First-principles data

We ran r2SCAN+rVV10 on glassy Ge<sub>21</sub>Sb<sub>13</sub>Te<sub>66</sub> (remark: a learned potential made the glass) and found that its harmonic lattice specific heat C<sub>V</sub> at 500 K is 0.214 J/(g K) and its harmonic lattice specific heat C<sub>V</sub> at 600 K is 0.215 J/(g K).
We ran r2SCAN+rVV10 on glassy 69.8La<sub>2</sub>O<sub>3</sub>·18.9Al<sub>2</sub>O<sub>3</sub>·11.3ZrO<sub>2</sub> (remark: a learned potential made the glass) and found that its harmonic lattice specific heat C<sub>V</sub> at 100 K is 0.181 J/(g K), its harmonic lattice specific heat C<sub>V</sub> at 150 K is 0.256 J/(g K), its harmonic lattice specific heat C<sub>V</sub> at 200 K is 0.308 J/(g K), its harmonic lattice specific heat C<sub>V</sub> at 250 K is 0.345 J/(g K), its harmonic lattice specific heat C<sub>V</sub> at room temperature is 0.370 J/(g K) and its harmonic lattice specific heat C<sub>V</sub> at 400 K is 0.401 J/(g K).
When glassy Si<sub>0.88</sub>Zr<sub>0.12</sub>O<sub>0.317</sub>N<sub>1.122</sub> is calculated with r2SCAN+rVV10 (remark: a learned potential made the glass), the harmonic lattice specific heat C<sub>V</sub> at 100 K is 0.169 J/(g K), the harmonic lattice specific heat C<sub>V</sub> at 150 K is 0.303 J/(g K), the harmonic lattice specific heat C<sub>V</sub> at 200 K is 0.426 J/(g K), the harmonic lattice specific heat C<sub>V</sub> at 250 K is 0.533 J/(g K), the harmonic lattice specific heat C<sub>V</sub> at room temperature is 0.623 J/(g K) and the harmonic lattice specific heat C<sub>V</sub> at 400 K is 0.756 J/(g K).
When a-Ti<sub>37</sub>Zr<sub>27</sub>Si<sub>16</sub>B<sub>20</sub> is calculated with DFT (r2SCAN) (remark: a learned potential made the glass), the harmonic lattice specific heat C<sub>V</sub> at 500 K is 0.478 J/(g K) and the harmonic lattice specific heat C<sub>V</sub> at 600 K is 0.487 J/(g K).
We ran r2SCAN+rVV10 on glassy HfO<sub>0.839</sub>N<sub>0.774</sub> (remark: a learned potential made the glass) and found that its harmonic lattice specific heat C<sub>V</sub> at 500 K is 0.287 J/(g K) and its harmonic lattice specific heat C<sub>V</sub> at 600 K is 0.296 J/(g K).
When amorphous Ta46Ti44Ni10 is calculated with DFT (r2SCAN) (remark: a learned potential made the glass; some cells are partly ordered), the harmonic lattice specific heat C<sub>V</sub> at 500 K is 0.222 J/(g K) and the harmonic lattice specific heat C<sub>V</sub> at 600 K is 0.223 J/(g K).
When glassy 61ZrO<sub>2</sub>·39SrO is calculated with r2SCAN+rVV10 (remark: a learned potential made the glass), the harmonic lattice specific heat C<sub>V</sub> at 500 K is 0.514 J/(g K) and the harmonic lattice specific heat C<sub>V</sub> at 600 K is 0.528 J/(g K).
We ran r2SCAN+rVV10 on glassy 53.2Al<sub>2</sub>O<sub>3</sub>·38.7HfO<sub>2</sub>·8.1Y<sub>2</sub>O<sub>3</sub> (remark: a learned potential made the glass) and found that its harmonic lattice specific heat C<sub>V</sub> at 100 K is 0.161 J/(g K), its harmonic lattice specific heat C<sub>V</sub> at 150 K is 0.262 J/(g K), its harmonic lattice specific heat C<sub>V</sub> at 200 K is 0.348 J/(g K), its harmonic lattice specific heat C<sub>V</sub> at 250 K is 0.417 J/(g K), its harmonic lattice specific heat C<sub>V</sub> at room temperature is 0.470 J/(g K) and its harmonic lattice specific heat C<sub>V</sub> at 400 K is 0.542 J/(g K).
When glassy Si<sub>0.57</sub>Ba<sub>0.25</sub>Al<sub>0.12</sub>B<sub>0.06</sub>O<sub>0.555</sub>N<sub>0.736</sub> is calculated with r2SCAN+rVV10 (remark: a learned potential made the glass), the harmonic lattice specific heat C<sub>V</sub> at 100 K is 0.190 J/(g K), the harmonic lattice specific heat C<sub>V</sub> at 150 K is 0.285 J/(g K), the harmonic lattice specific heat C<sub>V</sub> at 200 K is 0.367 J/(g K), the harmonic lattice specific heat C<sub>V</sub> at 250 K is 0.436 J/(g K), the harmonic lattice specific heat C<sub>V</sub> at room temperature is 0.493 J/(g K) and the harmonic lattice specific heat C<sub>V</sub> at 400 K is 0.577 J/(g K).
We ran r2SCAN+rVV10 on glassy Si<sub>0.67</sub>Al<sub>0.33</sub>O<sub>0.937</sub>N<sub>0.599</sub> (remark: a learned potential made the glass) and found that its harmonic lattice specific heat C<sub>V</sub> at 100 K is 0.209 J/(g K), its harmonic lattice specific heat C<sub>V</sub> at 150 K is 0.368 J/(g K), its harmonic lattice specific heat C<sub>V</sub> at 200 K is 0.510 J/(g K), its harmonic lattice specific heat C<sub>V</sub> at 250 K is 0.630 J/(g K), its harmonic lattice specific heat C<sub>V</sub> at room temperature is 0.731 J/(g K) and its harmonic lattice specific heat C<sub>V</sub> at 400 K is 0.880 J/(g K).
We ran r2SCAN+rVV10 on amorphous Ta56W25Ge19 oxide (remark: a learned potential made the glass) and found that its harmonic lattice specific heat C<sub>V</sub> at 500 K is 0.379 J/(g K) and its harmonic lattice specific heat C<sub>V</sub> at 600 K is 0.394 J/(g K).
We ran r2SCAN+rVV10 on glassy 38.7PbO·7.5La<sub>2</sub>O<sub>3</sub>·53.8TeO<sub>2</sub> (remark: a learned potential made the glass) and found that its harmonic lattice specific heat C<sub>V</sub> at 500 K is 0.323 J/(g K) and its harmonic lattice specific heat C<sub>V</sub> at 600 K is 0.330 J/(g K).
We ran r2SCAN+rVV10 on glassy Sn<sub>11</sub>Ge<sub>32</sub>Te<sub>28</sub>Se<sub>29</sub> (remark: a learned potential made the glass) and found that its harmonic lattice specific heat C<sub>V</sub> at 500 K is 0.259 J/(g K) and its harmonic lattice specific heat C<sub>V</sub> at 600 K is 0.260 J/(g K).
We ran r2SCAN+rVV10 on glassy Ge<sub>28</sub>Te<sub>72</sub> (remark: a learned potential made the glass) and found that its harmonic lattice specific heat C<sub>V</sub> at 500 K is 0.220 J/(g K) and its harmonic lattice specific heat C<sub>V</sub> at 600 K is 0.221 J/(g K).
When amorphous C52H48 at 1.693 g/cm³ is calculated with r2SCAN+rVV10 (remark: a learned potential made the glass), the harmonic lattice specific heat C<sub>V</sub> at 500 K is 1.81 J/(g K) and the harmonic lattice specific heat C<sub>V</sub> at 600 K is 2.09 J/(g K).
We ran r2SCAN+rVV10 on glassy 42.6Al<sub>2</sub>O<sub>3</sub>·27.9HfO<sub>2</sub>·12.4La<sub>2</sub>O<sub>3</sub>·17.1TiO<sub>2</sub> (remark: a learned potential made the glass) and found that its harmonic lattice specific heat C<sub>V</sub> at 500 K is 0.565 J/(g K) and its harmonic lattice specific heat C<sub>V</sub> at 600 K is 0.589 J/(g K).
We ran r2SCAN+rVV10 on glassy Hf<sub>0.64</sub>Sc<sub>0.28</sub>Al<sub>0.08</sub>O<sub>1.279</sub>N<sub>0.361</sub> (remark: a learned potential made the glass) and found that its harmonic lattice specific heat C<sub>V</sub> at 500 K is 0.379 J/(g K) and its harmonic lattice specific heat C<sub>V</sub> at 600 K is 0.392 J/(g K).
When amorphous Sb39Ge21Se40 is calculated with r2SCAN+rVV10 (remark: a learned potential made the glass), the harmonic lattice specific heat C<sub>V</sub> at 100 K is 0.198 J/(g K), the harmonic lattice specific heat C<sub>V</sub> at 150 K is 0.229 J/(g K), the harmonic lattice specific heat C<sub>V</sub> at 200 K is 0.243 J/(g K), the harmonic lattice specific heat C<sub>V</sub> at 250 K is 0.250 J/(g K), the harmonic lattice specific heat C<sub>V</sub> at room temperature is 0.254 J/(g K) and the harmonic lattice specific heat C<sub>V</sub> at 400 K is 0.259 J/(g K).
When glassy 52.7La<sub>2</sub>O<sub>3</sub>·39.7HfO<sub>2</sub>·7.6ZrO<sub>2</sub> is calculated with r2SCAN+rVV10 (remark: a learned potential made the glass), the harmonic lattice specific heat C<sub>V</sub> at 100 K is 0.155 J/(g K), the harmonic lattice specific heat C<sub>V</sub> at 150 K is 0.220 J/(g K), the harmonic lattice specific heat C<sub>V</sub> at 200 K is 0.264 J/(g K), the harmonic lattice specific heat C<sub>V</sub> at 250 K is 0.295 J/(g K), the harmonic lattice specific heat C<sub>V</sub> at room temperature is 0.316 J/(g K) and the harmonic lattice specific heat C<sub>V</sub> at 400 K is 0.341 J/(g K).
When amorphous Ta50Ti24La15Nb11 oxide is calculated with r2SCAN+rVV10 (remark: a learned potential made the glass), the harmonic lattice specific heat C<sub>V</sub> at 100 K is 0.153 J/(g K), the harmonic lattice specific heat C<sub>V</sub> at 150 K is 0.226 J/(g K), the harmonic lattice specific heat C<sub>V</sub> at 200 K is 0.282 J/(g K), the harmonic lattice specific heat C<sub>V</sub> at 250 K is 0.324 J/(g K), the harmonic lattice specific heat C<sub>V</sub> at room temperature is 0.356 J/(g K) and the harmonic lattice specific heat C<sub>V</sub> at 400 K is 0.397 J/(g K).
When glassy Si<sub>16</sub>C<sub>51</sub>N<sub>13</sub>H<sub>20</sub> (at.%, density 2.572 g/cm³) is calculated with r2SCAN+rVV10 (remark: a learned potential made the glass; the alloy has partly unmixed), the harmonic lattice specific heat C<sub>V</sub> at 500 K is 1.21 J/(g K) and the harmonic lattice specific heat C<sub>V</sub> at 600 K is 1.35 J/(g K).
When amorphous Co61Ga20Zr19 is calculated with DFT (r2SCAN) (remark: a learned potential made the glass), the harmonic lattice specific heat C<sub>V</sub> at 100 K is 0.231 J/(g K), the harmonic lattice specific heat C<sub>V</sub> at 150 K is 0.293 J/(g K), the harmonic lattice specific heat C<sub>V</sub> at 200 K is 0.323 J/(g K), the harmonic lattice specific heat C<sub>V</sub> at 250 K is 0.338 J/(g K), the harmonic lattice specific heat C<sub>V</sub> at room temperature is 0.347 J/(g K) and the harmonic lattice specific heat C<sub>V</sub> at 400 K is 0.357 J/(g K).
We ran DFT (r2SCAN) on amorphous Co70Hf15Si15 (remark: a learned potential made the glass) and found that its harmonic lattice specific heat C<sub>V</sub> at 500 K is 0.334 J/(g K) and its harmonic lattice specific heat C<sub>V</sub> at 600 K is 0.337 J/(g K).
We ran r2SCAN+rVV10 on amorphous Si89La11 oxynitride with 21% N (remark: a learned potential made the glass) and found that its harmonic lattice specific heat C<sub>V</sub> at 100 K is 0.216 J/(g K), its harmonic lattice specific heat C<sub>V</sub> at 150 K is 0.342 J/(g K), its harmonic lattice specific heat C<sub>V</sub> at 200 K is 0.448 J/(g K), its harmonic lattice specific heat C<sub>V</sub> at 250 K is 0.538 J/(g K), its harmonic lattice specific heat C<sub>V</sub> at room temperature is 0.614 J/(g K) and its harmonic lattice specific heat C<sub>V</sub> at 400 K is 0.729 J/(g K).
We ran r2SCAN+rVV10 on glassy Hf<sub>0.62</sub>Y<sub>0.2</sub>Mg<sub>0.18</sub>O<sub>1.047</sub>N<sub>0.449</sub> (remark: a learned potential made the glass) and found that its harmonic lattice specific heat C<sub>V</sub> at 500 K is 0.358 J/(g K) and its harmonic lattice specific heat C<sub>V</sub> at 600 K is 0.369 J/(g K).
We ran r2SCAN+rVV10 on glassy 71ZrO<sub>2</sub>·13.5Ta<sub>2</sub>O<sub>5</sub>·11Al<sub>2</sub>O<sub>3</sub>·4.5Lu<sub>2</sub>O<sub>3</sub> (remark: a learned potential made the glass) and found that its harmonic lattice specific heat C<sub>V</sub> at 100 K is 0.156 J/(g K), its harmonic lattice specific heat C<sub>V</sub> at 150 K is 0.242 J/(g K), its harmonic lattice specific heat C<sub>V</sub> at 200 K is 0.311 J/(g K), its harmonic lattice specific heat C<sub>V</sub> at 250 K is 0.363 J/(g K), its harmonic lattice specific heat C<sub>V</sub> at room temperature is 0.402 J/(g K) and its harmonic lattice specific heat C<sub>V</sub> at 400 K is 0.452 J/(g K).
When glassy Si<sub>9</sub>C<sub>60</sub>O<sub>8</sub>H<sub>23</sub> (density 2.259 g/cm³) is calculated with r2SCAN+rVV10 (remark: a learned potential made the glass), the harmonic lattice specific heat C<sub>V</sub> at 100 K is 0.194 J/(g K), the harmonic lattice specific heat C<sub>V</sub> at 150 K is 0.354 J/(g K), the harmonic lattice specific heat C<sub>V</sub> at 200 K is 0.517 J/(g K), the harmonic lattice specific heat C<sub>V</sub> at 250 K is 0.677 J/(g K), the harmonic lattice specific heat C<sub>V</sub> at room temperature is 0.829 J/(g K) and the harmonic lattice specific heat C<sub>V</sub> at 400 K is 1.10 J/(g K).
When glassy 71ZrO<sub>2</sub>·16.1Nb<sub>2</sub>O<sub>5</sub>·12.9Al<sub>2</sub>O<sub>3</sub> is calculated with r2SCAN+rVV10 (remark: a learned potential made the glass), the harmonic lattice specific heat C<sub>V</sub> at 500 K is 0.596 J/(g K) and the harmonic lattice specific heat C<sub>V</sub> at 600 K is 0.619 J/(g K).
We ran r2SCAN+rVV10 on glassy 81.5SiO<sub>2</sub>-18.5Na<sub>2</sub>O (mol%) (remark: a learned potential made the glass) and found that its harmonic lattice specific heat C<sub>V</sub> at 100 K is 0.326 J/(g K), its harmonic lattice specific heat C<sub>V</sub> at 150 K is 0.484 J/(g K), its harmonic lattice specific heat C<sub>V</sub> at 200 K is 0.609 J/(g K), its harmonic lattice specific heat C<sub>V</sub> at 250 K is 0.710 J/(g K), its harmonic lattice specific heat C<sub>V</sub> at room temperature is 0.794 J/(g K) and its harmonic lattice specific heat C<sub>V</sub> at 400 K is 0.919 J/(g K).
When glassy Ge<sub>23</sub>As<sub>9</sub>Se<sub>68</sub> is calculated with r2SCAN+rVV10 (remark: a learned potential made the glass), the harmonic lattice specific heat C<sub>V</sub> at 500 K is 0.316 J/(g K) and the harmonic lattice specific heat C<sub>V</sub> at 600 K is 0.318 J/(g K).
When glassy 71.8SiO<sub>2</sub>·17.6Al<sub>2</sub>O<sub>3</sub>·10.6GeO<sub>2</sub> is calculated with r2SCAN+rVV10 (remark: a learned potential made the glass), the harmonic lattice specific heat C<sub>V</sub> at 500 K is 0.925 J/(g K) and the harmonic lattice specific heat C<sub>V</sub> at 600 K is 0.983 J/(g K).
We ran r2SCAN+rVV10 on glassy 57ZnO·18.3HfO<sub>2</sub>·17.2SnO<sub>2</sub>·7.5In<sub>2</sub>O<sub>3</sub> (remark: a learned potential made the glass) and found that its harmonic lattice specific heat C<sub>V</sub> at 100 K is 0.176 J/(g K), its harmonic lattice specific heat C<sub>V</sub> at 150 K is 0.254 J/(g K), its harmonic lattice specific heat C<sub>V</sub> at 200 K is 0.312 J/(g K), its harmonic lattice specific heat C<sub>V</sub> at 250 K is 0.355 J/(g K), its harmonic lattice specific heat C<sub>V</sub> at room temperature is 0.386 J/(g K) and its harmonic lattice specific heat C<sub>V</sub> at 400 K is 0.423 J/(g K).